Crystal  System  Method  Remark  F binding energy (positive if bound) relative to interstitial F 5.2 Å into amorphous Al₂O₃, Fermi level at the VBM of GaN [eV]  Fluorine binding energy relative to the interstitial 5.2 Å inside amorphous Al₂O₃, with the Fermi level at the middle of the GaN band gap (positive if bound) [eV]
O vacancy plus F close to the interface between Al₂O₃ and the (0001) face of GaN  interface 1, GaN (0001) (Ga face)/amorphous Al₂O₃, d = 4.8 Å into the Al₂O₃  HSE  one site in one model; a lower state of another sort isn't counted; a lower structure may be missing; not checked against measurements  2.66  2.66